First-principles data

At the r²SCAN+rVV10 on rescaled r²SCAN geometries level, C migration by the interstitial mechanism in Ta5N6 (P63/mcm) (at rest C takes a site of N and pushes that atom out) (remark: not checked against measurements; the real crystal is probably full of vacancies, unlike this ideal one) shows a classical (001) in-plane migration barrier (no ZPE) of 3.23 eV and an energy barrier to diffusion parallel to the (001) plane with zero-point vibrational energy from r2SCAN of 3.19 eV.